Simulation summary

NH2 adsorbed on the bare (100) facet of Ni, non-dissociative adsorption, θ = 1.04 nm⁻² / vdW-DF2 / minimum N-Ni distance between adsorbate N and surface Ni: 1.96 Å